compound & case & theory & remark & result \\
\hline
α-cristobalite SiO$_2$(101) slab with 4.9 surface NH$_2$ sites per nm² & reaction N-H* + ZrCp(NMe2)3 → N-Zr(C5H5)(NMe2)2* + HNMe2 (first ligand exchange), periodic cell with a 1.63 nm² cross section & HSE06-D3(BJ)//r2SCAN+rVV10 & the surface is metastable, as it has a lower form & calculated pre-reaction bandgap of the thin slab with surface states included 6.01 eV; slab HOMO energy vs. vacuum before reaction -6.71 eV; slab LUMO energy relative to vacuum before the reaction step -0.71 eV; calculated band gap of the thin slab at the transition state (surface states included) 3.98 eV; calculated E$_{LUMO}$ − E$_{HOMO}$ of the thin slab after the step (surface states counted, any volatile product removed) 4.35 eV; position of the slab's highest filled level on the vacuum scale following the reaction and release of any volatile product -5.16 eV \\
Ge(110), with one H on each top Ge atom & etch step (*Ge)(*GeH)2GeH + I(g) → (*Ge)(*GeH)2Ge• + HI(g) (I• taking H), 1.36 nm² cell & HSE06-D3(BJ)//r2SCAN+rVV10 & its k-points omit Γ, so the gap may be too wide & calculated pre-reaction bandgap of the thin slab with surface states 2.47 eV; slab HOMO energy vs. vacuum before the reaction step -5.15 eV; lowest unoccupied level of the slab relative to the vacuum level before reaction -2.68 eV; calculated post-step slab gap (thin slab, incl. surface states, free of gaseous products) 1.14 eV; highest occupied eigenvalue of the reacted slab, referenced to the vacuum level, with no gas-phase products present -5.04 eV; slab LUMO energy vs. vacuum after reaction, with any gas-phase product removed -3.90 eV \\
β-Si3N4(0001) with 6.0 NH2 and 6.0 NH per nm² & etch step (*N)2SiF2 + HCl(g) + NH3(g) → (*N)SiClF2 + *NH + NH3(g) (HCl breaking the Si-N back bond, with NH3 as the proton's relay; once the site has reacted with 1 HF; the site also has a dative bond to *NH2), 1.50 nm² cell & HSE06-D3(BJ)//r2SCAN+rVV10 & - & calculated pre-reaction bandgap of the thin slab with surface states 4.39 eV; slab HOMO energy vs. vacuum before the reaction step -5.19 eV; lowest unoccupied level of the slab relative to the vacuum level before reaction -0.80 eV \\
H-Si(100) surface (2×1, 1 H on each dimer atom) & etch step H2O2(g) → H2O (near the surface, with no covalent bond to it) + O (on the site's neighbour Si and a further Si), with the surface's Si-Si parted (the first reaction of H2O2 near the Si-Si back bond of (*Si)2(*SiH)SiH; biaxially strained by -2%), periodic slab with a lateral area of 1.14 nm² & HSE06-D3(BJ)//r2SCAN+rVV10 & a structure isn't fully relaxed; its k-points omit Γ, so the gap may be too wide & calculated thin-slab energy gap with the products still on the surface, taking surface states into account 0.73 eV \\